Computed values

Formula; Symmetry; System; Functional; Remark; Result
NbTi2N3; Immm, No. 71; point defect W_Ti, biaxial ε_∥ = -2% on (010), 10% W; DFT (PBEsol); -; "unit-cell edge length a 2.951 Å; lattice constant b 4.325 Å; c 8.889 Å; average distance from the dopant site to its 6 nearest neighbors 2.136 Å; atomic volume change ΔΩ/Ω_0 0.625 %"
ilmenite zinc metastannate; -; point defect Na_Zn, substituted fraction x = 1/8; r2SCAN meta-GGA; -; "unit-cell edge length a 5.316 Å; c 14.11 Å; average distance from the dopant site to its 6 nearest neighbors 2.277 Å; atomic volume change ΔΩ/Ω_0 0.979 %"
SnCu3; P63/mmc, No. 194; point defect Pd_Sn, substituted fraction x = 1/6; r2SCAN meta-GGA; -; "unit-cell edge length a 5.433 Å; c 4.297 Å; average distance from the dopant site to its 12 nearest neighbors 2.668 Å; atomic volume change ΔΩ/Ω_0 -2.183 %"
ThCr2Si2-type BaRu2As2; I4/mmm; Zn substituting for As, 10% Zn; r2SCAN meta-GGA; -; "unit-cell edge length a 4.220 Å; c 12.02 Å; average distance from the dopant site to its 4 nearest neighbors 2.495 Å; atomic volume change ΔΩ/Ω_0 -0.474 %"
Al3Fe8Sc; P3m1, No. 156; -; r2SCAN meta-GGA; -; "unit-cell edge length a 4.861 Å; c 7.846 Å"
A15 triniobium tin; Pm-3n, No. 223; point defect In_Sn, substituted fraction x = 1/8; r2SCAN meta-GGA; -; "unit-cell edge length a 5.303 Å; average distance from the dopant site to its 12 nearest neighbors 2.975 Å; atomic volume change ΔΩ/Ω_0 0.033 %"
GaCo4La; P-6m2, No. 187; point defect Zn_Ga, substituted fraction x = 1/6; DFT (PBEsol); -; "unit-cell edge length a 5.104 Å; c 3.824 Å; average distance from the dopant site to its 6 nearest neighbors 2.447 Å; atomic volume change ΔΩ/Ω_0 -0.080 %"
Cu2Sb2S5; -; point defect Sn_Sb in a sheet, substituted fraction x = 1/8; r2SCAN meta-GGA; doubtful: the cells may differ in a second way, such as a distortion that only some of them made, so their differences needn't come from the stated change; "unit-cell edge length a 3.758 Å; lattice constant b 6.268 Å; thickness excluding van der Waals radii 6.062 Å; relative change in area per atom 0.451 %"
CsBr3; R-3m; S substituting for Br (2-fold site), 1 in 24; r2SCAN meta-GGA; -; "unit-cell edge length a 6.516 Å; c 12.40 Å; average distance from the dopant site to its 2 nearest neighbors 2.446 Å; atomic volume change ΔΩ/Ω_0 -0.448 %"
AlCd2AgTe4; I-42m, No. 121; point defect P_Te, substituted fraction x = 1/16; r2SCAN meta-GGA; -; "unit-cell edge length a 6.432 Å; c 12.46 Å; average distance from the dopant site to its 4 nearest neighbors 2.454 Å; atomic volume change ΔΩ/Ω_0 -2.236 %"
InCuBrI3; P1, No. 1; point defect Se_I (site 3 of 3), substituted fraction x = 1/15; HSE06 hybrid DFT; -; "unit-cell edge length a 6.458 Å; lattice constant b 6.597 Å; c 7.300 Å; average distance from the dopant site to its 2 nearest neighbors 2.416 Å; atomic volume change ΔΩ/Ω_0 -1.321 %"
PtPd9Ag2; P4/mmm; Mg substituting for Ag, 1 in 4; r2SCAN meta-GGA; -; "unit-cell edge length a 3.913 Å; c 11.94 Å; average distance from the dopant site to its 12 nearest neighbors 2.776 Å; atomic volume change ΔΩ/Ω_0 -0.331 %"